## Na2PbCl6 [P312]
r²SCAN with spin-orbit coupling results
spin splitting at the top of the valence band with the r2SCAN meta-GGA: 1 meV
Rashba parameter at the VBM (r2SCAN): 0.02 eV Å
r2SCAN spin splitting at the conduction band minimum: 0.000 meV
r2SCAN Rashba coefficient αR at the CBM: 0.00 eV Å
valley splitting at the valence band maximum (r2SCAN): 0.000 meV

## Mg9Se8Br2 [R-3m]
r²SCAN+rVV10 results
formation enthalpy: -1.5 eV atom⁻¹